We ran r2SCAN on a single additional Re atom in HfB₂ (P6/mmm, no. 191) (on a B site, having kicked out the B atom) and found that its atomic magnetic moment of rhenium is 0 Bohr magnetons, its relaxation volume is 32.3 Å³ and its d_min(Re-B) is 2.01 Å.